Calculated properties

Ta13Ge2 (P42/m) (no spin) was studied in r2SCAN meta-GGA, where its crystal density equals 15.60 g/cm^3, its cohesive energy Ec equals 7.54 eV per atom and its density of states at the Fermi level equals 0.564 per eV per atom.
The (0001) facet of V12Cu3Ga5N4 (R3) was studied in r2SCAN meta-GGA, where its surface formation energy equals 2.55 J/m².